formula  space group  theory  formation enthalpy [eV per atom]
In₂LaO₄I  P4/mmm, tetragonal  PBEsol  -1.83